Formula, Space group, System, Functional, Result
Pt2SnBi3, R-3, -, r²SCAN+rVV10, calculated density 12.63 g/cm3; decomposition energy (negative if stable) 66 meV atom⁻¹; energy of cohesion 4.17 eV/atom; N(EF) 0.36 per eV per atom
InGaSeS2, Cmc2_1, "start: r²SCAN, carriers: holes", G0W0 from r²SCAN, "hole mass mh at the G_0W_0 level (min. over directions) 0.62 m0; mh* (G0W0, heaviest direction) 1.45 m0; assured hole density-of-states effective mass (G0W0) 2.34 m0; hole Fermi-surface complexity factor from one-shot GW 4.8; assured p-type complexity factor calculated with G0W0 3.9"